{"formula": "α-cristobalite SiO2(101) surface with a single-silanol density of 4.9 nm⁻²", "case": "reaction Ni(CO)4 → Ni(CO)3* + CO (neutral ligand's displacement), 1.63 nm² surface cell", "xc": "RPBE//r2SCAN+rVV10", "remark": "not checked against measurements", "activation barrier (from the adsorbed state) [eV]": 1.15, "transition-state energy (relative to the separated reactants) [eV]": 1.41, "reverse barrier (from the adsorbed products) [eV]": 0.04, "overall barrier (largest rise from any state to a later one, desorption included) [eV]": 1.41}